Simulation summary

formula; space group; method; result
Se3S2; Cc; r²SCAN+rVV10 and r²SCAN; "C11 15.9 GPa; C12 6.1 GPa; C13 10.7 GPa; C22 7.2 GPa; C23 1.4 GPa; C33 22.1 GPa"
LiPN2; I-42d; r²SCAN; "C11 280 GPa; C12 22.2 GPa; C13 123 GPa; C33 222 GPa; C44 166 GPa; C66 102 GPa"
MgZnSi2As4; I-4; r²SCAN; C16 -0.8 GPa
Sr4Al6O12Se; I-43m; r²SCAN; "C11 122 GPa; C12 71.6 GPa; C44 42.9 GPa"